Al2O3, Y migration by the vacancy mechanism, corundum, on Al's site, paired with a vacancy of Al, charge -3 by DFT-HSE06 (remark: this method missed its lab check) → 3D migration barrier 2.39 eV
AlAs (space group F-43m), Fe migration by the interstitial mechanism, zinc-blende, charge 0, unpaired electrons: 2 by DFT-r2SCAN → 3D migration barrier 0.70 eV
β-gallium sesquioxide, migration of the Cu interstitial, singly positive by DFT-r2SCAN (remark: this method missed its lab check) → migration energy Em parallel to [0 1 0] 0.21 eV
rock-salt magnesium monoxide, Mg-vacancy-assisted migration of Mg-site Cd, doubly negative by RPA+ on r²SCAN's orbitals (remark: this method missed its lab check) → 3D migration barrier 2.07 eV
4H-carborundum, migration of the Ni interstitial, net charge 0 by RPA+ on r²SCAN's orbitals (remark: this method missed its lab check) → diffusion barrier in the (0 0 1) plane 1.86 eV
HfZrO4, H migration by the interstitial mechanism, ordered ferroelectric, charge -1 by RPA+ on r²SCAN's orbitals (remark: this method missed its lab check) → migration energy Em parallel to [0 0 1] 0.75 eV
monoclinic zirconium(IV) oxide, migration of the In interstitial, triply positive by DFT-HSE06 (remark: this method missed its lab check) → diffusion barrier in the (-1 0 2) plane 2.03 eV
rock-salt lithium bromide, V_Br migration, singly positive by RPA+ on r²SCAN's orbitals → migration energy for a single jump over the shortest distance (3.87 Å) 0.73 eV
BN, Ru migration by the interstitial mechanism, zinc-blende, charge +1, unpaired electrons: 1 by RPA+ on HSE06's orbitals (remark: this method missed its lab check) → 3D migration barrier 2.12 eV
GaP, Ge migration by the interstitial mechanism, zinc-blende, charge +2 by DFT-r2SCAN → 3D migration barrier 1.28 eV
zinc-blende ZnSe (space group F-43m), migration of the Hf interstitial, net charge +4 by DFT-HSE06 (remark: In r2SCAN a form with the displaced host atom further from the guest, or the host further rearranged, lies up to 0.1 eV below the lowest compact form) → 3D migration barrier 0.93 eV
Ge, Ru migration by the interstitial mechanism, diamond-cubic, charge 0, unpaired electrons: 2 by DFT-r2SCAN → 3D migration barrier 0.47 eV